slab model of the antipolar orthorhombic Pbca HfO2 (001) surface (free-standing, 4 cation layers), orientation given in the axes of a 10.0 × 5.2 × 5.0 Å cell, both faces clean | r²SCAN+rVV10 (remark: not checked against measurements) | mean bond length of surface oxygen with 2 cation neighbours: 1.98 Å | mean Bader charge of 2-coordinate oxygen at the surface: -1.27 e | mean bond length of surface oxygen with 3 cation neighbours: 2.10 Å | mean Bader charge of 3-coordinate oxygen at the surface: -1.30 e
slab model of the tetragonal Hf0.5Zr0.5O2 (110) surface (P42/nmc, free-standing, 12 cation layers), indexing cell: 3.6 × 3.6 × 5.2 Å, cation order: alternating Hf/Zr planes, adsorbates: none | r²SCAN+rVV10 (remark: not checked against measurements; it may have no barrier to the lower form; only metastable) | average M–O_2c bond length at the higher-vacuum-level surface: 2.02 Å | ⟨q_Bader⟩ of O bound to 2 cations at the higher-E_vac surface: -1.27 e | average M–O_3c bond length at the higher-vacuum-level surface: 2.09 Å | ⟨q_Bader⟩ of O bound to 3 cations at the higher-E_vac surface: -1.32 e
slab model of the tetragonal ZrO2 (112) surface (P42/nmc, free-standing, 3 cation layers), pristine surface, fixed symmetry, indexed using lattice parameters 3.6, 3.6 and 5.2 Å | r²SCAN+rVV10 (remark: not checked against measurements; keeps its phase only while its symmetry is held) | mean bond length of surface oxygen with 2 cation neighbours: 2.02 Å | mean Bader charge of 2-coordinate oxygen at the surface: -1.28 e